At the PBE+D3(BJ) level, Sn$_3$V$_2$S$_8$Se$_2$ (space group P3m1) (-3% biaxial strain in the (0001) plane) shows a net magnetic moment μ of 0.14 μB/atom.

According to PW91, Fe5Co3Pt2 (space group P4/mmm) (-3% biaxial strain in the (001) plane, other dimensions held) has a net magnetic moment μ of 1.93 μB/atom.

At the DFT-PBEsol level, Fe$_7$Mn (space group Cmmm) (+1% biaxial strain in the (010) plane) shows a net magnetic moment μ of 1.96 μB/atom.

According to PBE+U, V$_2$AgKO$_6$ (space group C2/c) has a net magnetic moment μ of 0.00 μB/atom.

According to optB88-vdW, AgCoY$_2$ (space group P4/mmm) has a net magnetic moment μ of 0.11 μB/atom.

At the SCAN level, Pt$_6$FeMn (space group P4/mmm) shows a net magnetic moment μ of 1.16 μB/atom.

According to DFT-PBEsol, LiVF3 (space group R-3) has a net magnetic moment μ of 0.00 μB/atom.

At the DFT-HSE06 level, ScMn$_2$BiO$_6$ (space group R3) shows a net magnetic moment μ of 0.80 μB/atom.